Simulation summary

hafnium tin sulfide (Hf3SnS8) (R-3m, No. 166) by r²SCAN -> energy of mixing from SnS2 and HfS2 in the Fd-3m structure 43.61 meV/atom